Simulation summary

compound; case; functional; remark; result
CHCHCHC(CH)CHC adsorbed on Ru(0001) precovered with 2.0 CN per nm²; 1.02 nm² cell; rev-vdW-DF2; this method missed its lab check on clean surfaces; "energy of formation from CH4(g) and H2(g) 5.99 eV; ΔΔE_ads vs. clean surface (positive = weaker binding) 0.14 eV"
N_O in a-InGaZnO4; at an O site originally bonded to Zn at 1.97 Å, In at 2.06 Å, In at 2.20 Å, In at 2.21 Å, Fermi level at the conduction band minimum, against ½N2 and ½O2; HSE06; "a learned potential made the glass; not checked against measurements, and a related check on crystals missed; one site in one model"; "defect formation energy, q = +1 6.60 eV; defect formation energy, q = -1 3.76 eV"
CH3O* on Cu(111); -; optB88-vdW//rev-vdW-DF2; the same calculation in rev-vdW-DF2 missed its lab check; formation energy referenced to gas-phase CH4, H2O and H2 0.80 eV
Al(C2H5)Cp adsorbed on Al/Rh-terminated RhAl(110); -; r²SCAN+rVV10//rev-vdW-DF2; the same calculation in rev-vdW-DF2 missed its lab check; E_f [reference phases: Al(s), CH4(g), H2(g)] 5.20 eV
O-site N dopant in amorphous InGaZnO (In/Ga/Zn = 1/2/1); at an O site originally bonded to Ga at 1.85 Å, Zn at 1.94 Å, In at 2.27 Å, Fermi level at the conduction band minimum, against ½N2 and ½O2; HSE06 (relaxed in HSE06); "a learned potential made the glass; not checked against measurements, and a related check on crystals missed; one site in one model"; "defect formation energy, q = +1 5.96 eV; defect formation energy, q = 0 4.38 eV; defect formation energy, q = -1 3.74 eV"
interstitial O2 in amorphous In-Ga-O (In:Ga = 3:1); at a site beside a void where it rests at charge 0 as a triplet O2 molecule, with O bonded to In at 2.64 Å, and O bonded to no metal, Fermi level at the conduction band minimum, against O2 gas; r²SCAN; "a learned potential made the glass; not checked against measurements, and a related check on crystals missed; without dispersion; one site in one model"; "defect formation energy, q = 0 1.23 eV; defect formation energy, q = -1 0.91 eV; defect formation energy, q = -2 0.78 eV"
Al(CH3)3I adsorbed on Mo(321); -; optB88-vdW//rev-vdW-DF2; "the same calculation in rev-vdW-DF2 missed its lab check; some starts fell apart, so it may be short-lived"; reaction energy to form it from solid aluminum and gaseous CH4, HI and H2 -1.89 eV
SiH adsorbed on the Si-terminated C54-TiSi2(111) surface precovered with 17.6 Si atoms/nm²; 1.36 nm² cell; rev-vdW-DF2; "this method missed its lab check on clean surfaces; the surface itself rearranges; the layer rearranges into a lower form than its reference; an adsorbed state may be short-lived; the layer has a lower arrangement that the search missed; the search may have missed a lower arrangement of the layer"; "energy of formation from SiH4(g) and H2(g) -0.19 eV; ΔΔE_ads vs. clean surface (positive = weaker binding) -0.02 eV"
Al(CH3CH(CH2)CH3)3Br on the Al termination of Al3Ti(110); -; RPBE//rev-vdW-DF2; the same calculation in rev-vdW-DF2 missed its lab check; reaction energy to form it from solid aluminum and gaseous HBr, CH4 and H2 8.76 eV
Mo(NH2)(HF) on Mo/N-terminated β-Mo2N(001); -; RPBE//rev-vdW-DF2; "the same calculation in rev-vdW-DF2 missed its lab check; some starts fell apart, so it may be short-lived"; reaction energy to form it from solid molybdenum and gaseous HF, NH3 and H2 0.76 eV
F_O in a-In2O3; at an O site originally bonded to In at 2.05 Å, In at 2.11 Å, In at 2.20 Å, In at 2.23 Å, Fermi level at the conduction band minimum, against ½F2 and ½O2; HSE06; "a learned potential made the glass; not checked against measurements; one site in one model"; defect formation energy, q = +1 -1.47 eV
oxygen interstitial defect in amorphous In-Ga-Zn oxide of metal composition In:Ga:Zn = 1:3:6; at a site where it rests at charge 0 as a peroxide ion, with O bonded to Zn at 1.97 Å, In at 2.19 Å, and O bonded to Ga at 1.86 Å, Zn at 2.13 Å, Zn at 2.23 Å, Fermi level at the conduction band minimum, against ½O2; HISS; "a learned potential made the glass; not checked against measurements, and a related check on crystals missed; a single hole may be bound too weakly; one site in one model; a lower form of another sort isn't counted"; defect formation energy, q = -1 -0.77 eV
Ni(CH3NC(CH2)NCH3)(Me-amd) adsorbed on Si-terminated NiSi2(111); Me-amd: N,N'-dimethylacetamidinate; rev-vdW-DF2; this method missed its lab check; reaction energy to form it from solid nickel and gaseous CH4, NH3 and H2 6.90 eV
H interstitial defect in the vicinity of the orthorhombic HfO2(100)/a-SiO2 interface; 0.8 Å into the amorphous SiO2 from interface 2, bonded to 1 O at charge +1, bonded to 2 Hf at charge -1, Fermi level at the VBM of orthorhombic HfO2, against H2 molecules; HSE06; "one site in one model; its depth differs with its charge; not checked against measurements"; formation energy (q = -1) 5.46 eV
H interstitial close to the Si(001)/Si4O5N2 interface; 1.3 Å into the Si from interface 1, bonded to 1 Si at charge +1, bonded to 1 Si at charge -1, Fermi level at the VBM of Si, against H2 molecules; HSE06; "one site in one model; a lower state of another sort isn't counted; not checked against measurements"; formation energy (q = 0) 1.12 eV
O-site N dopant in amorphous InGaZnO (In/Ga/Zn = 10/1/1); at an O site originally bonded to Ga at 1.84 Å, In at 2.04 Å, In at 2.14 Å, Fermi level at the conduction band minimum, against ½N2 and ½O2; DD-PBE0; "a learned potential made the glass; not checked against measurements, and a related check on crystals missed; a single hole may be bound too weakly; one site in one model"; defect formation energy, q = 0 4.71 eV